Relaxed structures from a DFT study of the gas-phase abstraction Hf(CH3O)4 + NH2 → Hf(CH3O)3(HCHO) + NH3

They can include metastable forms and fragments. Learned potentials proposed many of the starting structures.

The products' complex (4 C, 14 H, 1 Hf, 1 N and 4 O atoms, doublet), relaxed in ωB97X-D3(BJ):
24
pbc="F F F"
Hf 0.003 -0.18 0.194
C 0.043 -1.404 -2.716
H -0.554 -0.526 -3.03
H -0.523 -2.314 -2.987
H 0.981 -1.404 -3.302
O 0.316 -1.383 -1.342
C -1.917 2.144 -1.198
H -2.873 2.153 -0.644
H -2.139 1.933 -2.26
H -1.477 3.156 -1.138
O -1.047 1.192 -0.674
C 2.014 2.216 0.626
H 1.286 2.848 0.083
H 2.97 2.245 0.072
H 2.186 2.671 1.618
O 1.559 0.897 0.76
C -1.558 -1.579 2.636
H -1.517 -1.142 3.644
H 0.771 -2.307 2.052
H -2.224 -2.434 2.453
O -1.293 -0.775 1.606
N 1.301 -1.896 1.285
H 1.536 -2.62 0.614
H 2.158 -1.491 1.649

The reactants' complex (4 C, 14 H, 1 Hf, 1 N and 4 O atoms, doublet), relaxed in ωB97X-D3(BJ):
24
pbc="F F F"
Hf -0.181 0.277 0.247
C 1.142 -1.913 -1.877
H 0.552 -1.934 -2.812
H 1.153 -2.937 -1.46
H 2.182 -1.644 -2.139
O 0.606 -1.009 -0.968
C -2.741 1.285 -1.624
H -2.705 0.642 -2.523
H -2.668 2.337 -1.958
H -3.731 1.148 -1.151
O -1.716 0.969 -0.739
C 2.683 1.595 -0.044
H 3.407 1.573 0.792
H 2.837 2.541 -0.596
H 2.932 0.76 -0.727
O 1.37 1.505 0.432
C -0.439 -2.298 2.068
H 0.181 -2.433 2.974
H 0.042 -2.857 1.243
H -1.423 -2.765 2.263
O -0.585 -0.94 1.762
N -0.893 1.8 1.971
H -1.467 1.546 2.777
H -0.539 2.751 2.09
